When the aqueous species Ca(OH)(H2O)6⁺ (capped trigonal prismatic, singlet) is calculated with B3LYP-D4/C-PCM with 12 explicit outer waters, the average Ca–O distance to the hydroxo ligands is 2.348 Å, the average Ca–Ow bond distance is 2.480 Å, the ⟨nHB⟩ donated to outer-shell waters is 11.5 and the average number of hydrogen bonds accepted from outer-sphere water molecules is 5.5.